Simulation summary

Within HSE06 + spin-orbit coupling, hole transport in Ba₂NO₆H₃ (space group P6̄2m, hexagonal) is found to have a S (900 K, doping 1e+18 cm⁻³) of 816 μV K⁻¹, a S (900 K, doping 1e+19 cm⁻³) of 618 μV K⁻¹, a S (900 K, doping 1e+20 cm⁻³) of 422 μV K⁻¹ and a S (900 K, doping 1e+21 cm⁻³) of 237 μV K⁻¹.